At the r2SCAN level, ordered Cs₀.₅K₁.₅CdH₄ (space group P3̄m1, trigonal) shows a shortest Cd–H bond length of 1.79 Å, a shortest K–H bond length of 2.46 Å and a shortest Cs–H bond length of 2.97 Å.
At the r2SCAN level, intermetallic AgGaAl₁₄ (space group Amm2, orthorhombic) shows a nearest-neighbour spacing d(Al–Al) of 2.81 Å, a shortest Ag–Al bond length of 2.82 Å and a shortest Ga–Al bond length of 2.83 Å.
At the r2SCAN level, NbPd3In2 (space group P4/mmm) shows a shortest Nb–Pd bond length of 2.83 Å and a shortest Pd–In bond length of 2.84 Å.
At the r2SCAN level, Nb₂Se₂S (space group P2₁/m, monoclinic) shows a shortest Nb–S bond length of 2.45 Å and a shortest Nb–Se bond length of 2.52 Å.
According to r²SCAN+U, Na₂UCl₆ (sodium uranium chloride) (space group P4₂/mnm, tetragonal) has a shortest U–Cl bond length of 2.64 Å and a shortest Na–Cl bond length of 2.79 Å.
At the r2SCAN level, CaLa₂Rh₄Sb₃ (calcium lanthanum rhodium antimonide) (space group P4̄m2, tetragonal) shows a shortest Rh–Sb bond length of 2.55 Å, a shortest Ca–Rh bond length of 2.76 Å and a shortest La–Sb bond length of 3.37 Å.
According to r²SCAN+U, W₄MoO₁₂ (tungsten molybdenum oxide) (space group P1, triclinic) has a shortest W–O bond length of 1.79 Å and a shortest Mo–O bond length of 2.11 Å.
At the r²SCAN+rVV10 level, MgPuCl₆ (magnesium plutonium chloride) (space group C2/m, monoclinic) shows a shortest Mg–Cl bond length of 2.48 Å and a shortest Pu–Cl bond length of 2.58 Å.
According to r2SCAN, Ni3Pt2Ga2 (space group C2/m) has a nearest-neighbour spacing d(Ni–Ni) of 2.44 Å, a shortest Ni–Ga bond length of 2.50 Å and a shortest Pt–Ga bond length of 2.51 Å.
According to r2SCAN, intermetallic Zr₃Rh (space group P4/mmm, tetragonal) has a shortest Zr–Rh bond length of 2.84 Å and a nearest-neighbour spacing d(Zr–Zr) of 3.13 Å.
According to r²SCAN+rVV10, LaCe3O4Br4 (space group Amm2) has a shortest Ce–O bond length of 2.35 Å, a shortest La–O bond length of 2.39 Å and a shortest Ce–Br bond length of 3.25 Å.
At the r2SCAN level, intermetallic Y₃Ni₄Ga₄ (space group Immm, orthorhombic) shows a nearest-neighbour spacing d(Ni–Ni) of 2.34 Å, a shortest Ni–Ga bond length of 2.36 Å and a shortest Y–Ni bond length of 3.01 Å.
At the r2SCAN level, CrMnRuSb (chromium manganese ruthenium antimonide) (space group F4̄3m, cubic) shows a shortest Cr–Sb bond length of 2.71 Å and a shortest Mn–Ru bond length of 2.71 Å.
At the r2SCAN level, Pt₂In₁₄Ga₃O₈F₁₅ (space group R3̄, rhombohedral) shows a shortest Ga–O bond length of 1.86 Å, a shortest Ga–F bond length of 1.89 Å, a shortest In–F bond length of 2.17 Å, a shortest In–O bond length of 2.26 Å and a shortest Pt–In bond length of 2.58 Å.
According to r2SCAN, CoIn (space group P6/mmm) has a nearest-neighbour spacing d(Co–Co) of 2.60 Å and a shortest Co–In bond length of 2.60 Å.
According to r2SCAN, intermetallic MoPt₉Cu₂ (space group P4/mmm, tetragonal) has a shortest Pt–Cu bond length of 2.71 Å, a nearest-neighbour spacing d(Pt–Pt) of 2.74 Å and a shortest Mo–Pt bond length of 2.75 Å.
At the r2SCAN level, intermetallic CaSc₂Au₃ (space group P4/mmm, tetragonal) shows a shortest Sc–Au bond length of 2.85 Å and a shortest Ca–Au bond length of 3.20 Å.
According to r²SCAN+rVV10, LiTlScCl₅ (lithium thallium scandium chloride) (space group C2/c, monoclinic) has a shortest Li–Cl bond length of 2.33 Å, a shortest Sc–Cl bond length of 2.48 Å and a shortest Tl–Cl bond length of 3.12 Å.
According to r²SCAN+rVV10, Hf₂TiS₆ (hafnium titanium sulfide) (space group C2/m, monoclinic) has a shortest Ti–S bond length of 2.43 Å and a shortest Hf–S bond length of 2.51 Å.
According to r²SCAN+rVV10, BaN (space group C2/m) has a nearest-neighbour spacing d(N–N) of 1.31 Å and a shortest Ba–N bond length of 2.57 Å.
At the r2SCAN level, intermetallic YNi₄In₈ (space group I4/mmm, tetragonal) shows a shortest Ni–In bond length of 2.72 Å and a shortest Y–In bond length of 3.09 Å.
According to r2SCAN, intermetallic Ti₆Co₇Ga₁₆ (space group I4/mmm, tetragonal) has a shortest Co–Ga bond length of 2.39 Å and a shortest Ti–Ga bond length of 2.60 Å.
According to r2SCAN, intermetallic La₃Mg₂Zn₇ (space group R3̄m, rhombohedral) has a nearest-neighbour spacing d(Zn–Zn) of 2.75 Å, a shortest Mg–Zn bond length of 2.78 Å, a shortest La–Zn bond length of 3.22 Å and a shortest La–Mg bond length of 3.28 Å.
According to r2SCAN, Zr3GeP (space group Cmcm) has a shortest Zr–P bond length of 2.48 Å and a shortest Zr–Ge bond length of 2.74 Å.